Computed values

Compound  Case  Functional  Remark  Initial-state oxygen 1s core-electron binding energy minus its mean value in the film without defects [eV]  O 1s binding energy shift in the initial-state approximation, relative to the same atom without the defect [eV]
underdense amorphous InGaZnO4 of density 4.75 g/cm³  O atom (bonded to 2 Ga and 1 Zn; 3.35 Å from the defect) at interstitial H (charge -1; as H on metal; nearest metals Ga at 1.6 Å, Ga at 2.0 Å, Ga at 2.8 Å, Zn at 3.3 Å and In at 3.4 Å)  r2SCAN  not checked against measurements; a learned potential made the glass; usually not the lowest form at this charge; without the cell's charged background, about 0.2 eV higher per unit of positive charge; with the core hole its sign may differ  0.11  0.02